Calculated properties

DFT-PBE run on MnNbSi2 (P2_1) finished: density of states within about 0.2 eV of the Fermi level = 0.641 states/eV per atom, spin polarisation near the Fermi level = 4.94 %, largest spin moment on one atom = 1.391 μB
DFT-PBEsol run on Ag5AsBr2 (R-3m), under an applied pressure of 1.5 GPa finished: volume = 21.6 Å³/atom
PBE0@PBE run on TaN (tantalum nitride) (I4_1md) finished: calculated band gap = 1.59 eV [observed: TaN (ε, hexagonal, P-62m): band gap 0 eV (a metal, no gap)]
DFT-r2SCAN run on V2MoRu (Fm-3m), under an applied pressure of 6 GPa finished: lowest optical phonon at the zone centre (negative if imaginary) = 212.4 cm⁻¹
PET-OMAD-S (machine-learned potential) run on CsRbSnBr3I3 (C2) finished: formation energy = -1.20 eV/atom
MEAM (force field) run on w-aluminum nitride, (10-10)-plane biaxial strain: +1% finished: energy relative to the unstrained cell = 1.944 meV/atom, mean in-plane stress, positive in tension = 2.964 GPa
SevenNet-0 (machine-learned potential) run on SrPbHf2O6 (I-42m) finished: formation energy = -3.02 eV/atom
rev-vdW-DF2 run on PtVGeSi (Pm), +3% biaxial strain in the (001) plane finished: density of states within about 0.2 eV of the Fermi level = 0.700 states/eV per atom, energy relative to the unstrained cell = 16.92 meV/atom, mean in-plane stress, positive in tension = 5.230 GPa
DFT-r2SCAN run on V2SiO5 (Cmc2_1) finished: magnetic moment = 0.00 μB/atom
DFT-PBE run on Lu2CoIn3 (P6_3/mmc), ferromagnetic (remark: doubtful: it includes the strain energy of another functional's geometry) finished: formation energy = -0.21 eV/atom
rev-vdW-DF2 run on ordered Sn0.75Si0.75Ge0.5C (P3m1) finished: formation energy = 0.48 eV/atom
DFT-PBEsol run on Na3BiSe4 (I-43m) finished: density = 4.803 g/cm³, mean distance to the nearest neighbour = 2.780 Å, lattice constant a = 7.432 Å, mean distance from the Bi site to its 4 nearest neighbours = 2.607 Å